## Zr4CaS8 (#166)
r2SCAN+rVV10 results
crystallographic density Dx: 3.65 g/cc
energy relative to competing phases: 6 meV per atom
cohesion energy: 5.82 eV/atom
DOS(EF): 0.35 per eV per atom

## CuNaTe (#129)
r2SCAN+rVV10 results
crystallographic density Dx: 5.37 g/cc
energy relative to competing phases: 30 meV per atom
cohesion energy: 3.16 eV/atom

## FeGe8As7Te20 (#8), no spin
r2SCAN+rVV10 results
crystallographic density Dx: 6.41 g/cc
cohesion energy: 3.01 eV/atom
DOS(EF): 0.289 per eV per atom

## Ta12CTe48 (#75), no spin
r2SCAN+rVV10 results
crystallographic density Dx: 7.67 g/cc
cohesion energy: 3.97 eV/atom
DOS(EF): 0.13 per eV per atom

## scandium selenite (#176)
r2SCAN+rVV10 results
crystallographic density Dx: 3.68 g/cc
energy relative to competing phases: -16 meV per atom
cohesion energy: 4.99 eV/atom

## Al6In17LaO36 (#1)
DFT-r2SCAN results
crystallographic density Dx: 6.52 g/cc
energy relative to competing phases: 51 meV per atom
cohesion energy: 5.05 eV/atom

## GaZnON (#29)
r2SCAN+rVV10 results
crystallographic density Dx: 5.96 g/cc
energy relative to competing phases: 10 meV per atom
cohesion energy: 4.28 eV/atom

## ZnAg3Ca2 (#8)
revTPSS results
crystallographic density Dx: 5.92 g/cc
DOS(EF): 0.46 per eV per atom

## zirconium pentatelluride (#63)
vdW-DF3-opt2 results
crystallographic density Dx: 6.07 g/cc
energy relative to competing phases: -2 meV per atom
DOS(EF): 0.06 per eV per atom
lab value: density 6.102 g/cm³ (X-ray lattice constants)

## SnRuCo2 (#225)
DFT-r2SCAN results
crystallographic density Dx: 10.04 g/cc
energy relative to competing phases: 196 meV per atom
cohesion energy: 4.62 eV/atom
DOS(EF): 0.56 per eV per atom

## Pb4GeTeS4 (R-3m)
r2SCAN+rVV10 results
crystallographic density Dx: 7.32 g/cc
energy relative to competing phases: 82 meV per atom
cohesion energy: 3.62 eV/atom

## CuCd2InS4 (I-42m)
DFT-r2SCAN results
crystallographic density Dx: 4.76 g/cc
energy relative to competing phases: 11 meV per atom
cohesion energy: 3.24 eV/atom

## Sr16Cr7RhSb8O48 (I4/m)
r2SCAN+U results
crystallographic density Dx: 6.10 g/cc
energy relative to competing phases: 4 meV per atom

## NdSbSe (#62)
DFT-r2SCAN results
crystallographic density Dx: 7.03 g/cc
energy relative to competing phases: -76 meV per atom
DOS(EF): 0.02 per eV per atom

## Cd5HgO6 (#12)
DFT-r2SCAN results
crystallographic density Dx: 8.97 g/cc
energy relative to competing phases: 39 meV per atom
cohesion energy: 2.99 eV/atom
DOS(EF): 0.05 per eV per atom

## La4B2N5 (#12)
DFT-r2SCAN results
crystallographic density Dx: 6.53 g/cc
energy relative to competing phases: -1 meV per atom
cohesion energy: 6.26 eV/atom
DOS(EF): 0.11 per eV per atom

## manganous phosphate (#14)
r2SCAN+rVV10 results
crystallographic density Dx: 3.85 g/cc
energy relative to competing phases: -17 meV per atom
cohesion energy: 5.45 eV/atom
lab value: Mn3(PO4)2 (phase not stated): density 3.798 g/cm³ (X-ray cell)

## CdMg2O3 (#164)
r2SCAN+rVV10 results
crystallographic density Dx: 5.53 g/cc
energy relative to competing phases: 53 meV per atom
cohesion energy: 4.65 eV/atom

## Zn2HgTe3 (#9)
r2SCAN+rVV10 results
crystallographic density Dx: 6.54 g/cc
energy relative to competing phases: 4 meV per atom
cohesion energy: 2.32 eV/atom

## RuZr2 (#227)
DFT-r2SCAN results
crystallographic density Dx: 7.89 g/cc
energy relative to competing phases: 112 meV per atom
cohesion energy: 6.26 eV/atom
DOS(EF): 0.71 per eV per atom

## Ni2CoTi (#63)
DFT-r2SCAN results
crystallographic density Dx: 8.13 g/cc
energy relative to competing phases: 28 meV per atom
cohesion energy: 5.03 eV/atom
DOS(EF): 0.46 per eV per atom

## Au3LaSi2 (#63)
r2SCAN+rVV10 results
crystallographic density Dx: 11.42 g/cc
energy relative to competing phases: 0 meV per atom
cohesion energy: 4.82 eV/atom
DOS(EF): 0.33 per eV per atom

## IrScSr2O6 (#12)
DFT-r2SCAN results
crystallographic density Dx: 6.64 g/cc
energy relative to competing phases: -54 meV per atom
cohesion energy: 5.81 eV/atom
DOS(EF): 0.29 per eV per atom

## Nb48Si15As (#1)
DFT-r2SCAN results
crystallographic density Dx: 7.55 g/cc
energy relative to competing phases: 8 meV per atom
cohesion energy: 6.45 eV/atom
DOS(EF): 0.60 per eV per atom